At the r2SCAN+rVV10 level, a tellurium dopant on a sulfur site (site 2 of 2) in Ge3S2Se (space group P21/m) (1 in every 8 substituted) shows a unit-cell edge length a of 5.824 Å, a lattice parameter b of 3.705 Å, a lattice parameter c of 12.57 Å, an average of the 3 shortest interatomic distances from the doping site of 2.761 Å and a relative variation of the volume per atom of 3.142 %.